* W3P (I-42m): PBEsol volume 14 Å³/atom
* NaInO2 (R-3m), at 5 GPa: HSE06@PBE theoretical smallest direct gap 3.634 eV; vs experiment: NaInO2 (R-3m) at ambient pressure: band gap = 3.9 eV (powder)
* Li4CaMgSi2 (R3m), +1% biaxial strain in the (0001) plane: PET-OMat-S (machine-learned potential) energy relative to the unstrained cell 0.885 meV/atom, mean in-plane stress, positive in tension 0.769 GPa
* ordered Cd0.25Zn0.75S0.75Te0.125Se0.125 (Pm): Stillinger-Weber (force field) volume 23 Å³/atom
* Ti3Nb2N5 (R-3m), +1.6% biaxial strain in the (10-10) plane, other dimensions held: PBEsol mean distance to the nearest neighbour 2.138 Å, shortest distance from N to its first shell of neighbours 2.104 Å, longest distance from N to its first shell of neighbours 2.224 Å
* rutile TiO2, +2% uniaxial strain along [100], other dimensions held: PBEsol mean distance to the nearest neighbour 1.949 Å, shortest distance from Ti to its first shell of neighbours 1.949 Å, longest distance from Ti to its first shell of neighbours 2.003 Å
* MnFe4Ni11 (Cm), +2.4% biaxial strain in the (010) plane, other dimensions held: PBE net magnetic moment 1.3 μB/atom
* CsKMoF6 (F-43m), +2.4% uniaxial strain along [111]: PBE density of states within about 0.2 eV of the Fermi level 0.819 states/eV per atom, spin polarisation near the Fermi level 100 %, largest spin moment on one atom 1.038 μB
* PbCdSTe (P4/mmm), at 1 GPa: PBE volume 28 Å³/atom
* ordered AlSb0.5As0.5 (P-4m2): PBE bulk modulus 57 GPa
* KCaBr2I (Pmma): AM05 (remark: doubtful) hole mass (harmonic mean over directions) 1.008 m_e
* Ta2AuAg (Pmmm): MACE-MPA-0 (machine-learned potential) formation energy 0.2 eV/atom